Calculated properties

CuInBr4 [I-4] | DFT-PBE | theoretical density: 3.76 g/cc | decomposition energy ΔEd (compound minus competing phases): -12 meV/atom | cohesive energy of the solid: 2.54 eV per atom
CsMoF4 [P4/mmm] | r²SCAN+U | theoretical density: 4.37 g/cc
Ba2RuO3(BO3) [P-421m] | DFT (r2SCAN) | theoretical density: 6.10 g/cc | decomposition energy ΔEd (compound minus competing phases): 53 meV/atom | cohesive energy of the solid: 5.72 eV per atom
Co3FeO6 [R3] | DFT-PBE | theoretical density: 6.27 g/cc | decomposition energy ΔEd (compound minus competing phases): 26 meV/atom | cohesive energy of the solid: 4.95 eV per atom
MnSiN2 [P-4m2] | r²SCAN+rVV10 | theoretical density: 4.48 g/cc | decomposition energy ΔEd (compound minus competing phases): 49 meV/atom | cohesive energy of the solid: 5.51 eV per atom; vs lab value: MnSiN2 (β-NaFeO2 type, Pna21): density = 4.22 g/cm³ (directly measured, not X-ray)
Rb2NaAu3Bi2 [P21/m] | r²SCAN+rVV10 | theoretical density: 8.22 g/cc | decomposition energy ΔEd (compound minus competing phases): 22 meV/atom | cohesive energy of the solid: 2.78 eV per atom
CrF2 [Cmce] | r²SCAN+U | theoretical density: 3.65 g/cc | decomposition energy ΔEd (compound minus competing phases): 48 meV/atom; vs lab value: CrF2 (monoclinic, P21/c): density = 3.79 g/cm³
Cs2CaYBr6 [P-3m1] | r²SCAN+rVV10 | theoretical density: 4.10 g/cc | decomposition energy ΔEd (compound minus competing phases): 58 meV/atom | cohesive energy of the solid: 3.79 eV per atom
Be3B2O6 [R3] | DFT (r2SCAN) | theoretical density: 3.08 g/cc | cohesive energy of the solid: 6.46 eV per atom
MnCoZnGe [F-43m] | DFT (r2SCAN) | theoretical density: 8.27 g/cc | decomposition energy ΔEd (compound minus competing phases): 251 meV/atom | cohesive energy of the solid: 3.26 eV per atom | D(EF): 0.32 per eV per atom
O'3-NaMnO2 | r²SCAN+U+rVV10 | theoretical density: 4.29 g/cc | decomposition energy ΔEd (compound minus competing phases): -67 meV/atom; vs lab value: NaMnO2 (β, Pmmn): density = 4.2 g/cm³
EuMoCN [R3m] | DFT-PBE | theoretical density: 9.04 g/cc | decomposition energy ΔEd (compound minus competing phases): 265 meV/atom | cohesive energy of the solid: 5.65 eV per atom | D(EF): 0.51 per eV per atom
AgTaCl7 [P-1] | r²SCAN+rVV10 | theoretical density: 3.92 g/cc | decomposition energy ΔEd (compound minus competing phases): 54 meV/atom | cohesive energy of the solid: 3.54 eV per atom | D(EF): 0.07 per eV per atom
Fe4Co5Ga [R-3m] | DFT (r2SCAN) | theoretical density: 8.51 g/cc | decomposition energy ΔEd (compound minus competing phases): -4 meV/atom | cohesive energy of the solid: 4.75 eV per atom | D(EF): 0.17 per eV per atom
TiNbSi [P-62m] | DFT (r2SCAN) | theoretical density: 5.90 g/cc | decomposition energy ΔEd (compound minus competing phases): -26 meV/atom | cohesive energy of the solid: 5.98 eV per atom | D(EF): 0.59 per eV per atom
Sr9FeO10 [R-3m] | r²SCAN+U | theoretical density: 5.11 g/cc
AgSbBr4 [I-4m2] | r²SCAN+rVV10 | theoretical density: 4.98 g/cc | cohesive energy of the solid: 2.50 eV per atom
AgBSe2 [I-42d] | DFT-PBE | theoretical density: 5.89 g/cc | decomposition energy ΔEd (compound minus competing phases): 55 meV/atom | cohesive energy of the solid: 3.57 eV per atom
LaCu4Fe3O12 [Im-3] | r²SCAN+U | theoretical density: 6.35 g/cc | decomposition energy ΔEd (compound minus competing phases): 135 meV/atom
Rb2LiInI6 [I4] | r²SCAN+rVV10 | theoretical density: 4.47 g/cc | decomposition energy ΔEd (compound minus competing phases): 30 meV/atom | cohesive energy of the solid: 2.65 eV per atom
Y3Th3O4Te10 [Amm2], no spin | r²SCAN+rVV10 | theoretical density: 7.75 g/cc | cohesive energy of the solid: 5.54 eV per atom | D(EF): 0.347 per eV per atom
ScMg3 [Fm-3m] | DFT (r2SCAN) | theoretical density: 2.18 g/cc | cohesive energy of the solid: 2.32 eV per atom | D(EF): 0.523 per eV per atom
Na2LiNiH6 [Fm-3m] | DFT-PBE | theoretical density: 2.16 g/cc | decomposition energy ΔEd (compound minus competing phases): 39 meV/atom | cohesive energy of the solid: 2.39 eV per atom | D(EF): 0.27 per eV per atom
TiMnNi2Be4 [I4/mmm] | r²SCAN+rVV10 | theoretical density: 5.31 g/cc | decomposition energy ΔEd (compound minus competing phases): 109 meV/atom | cohesive energy of the solid: 4.50 eV per atom | D(EF): 0.45 per eV per atom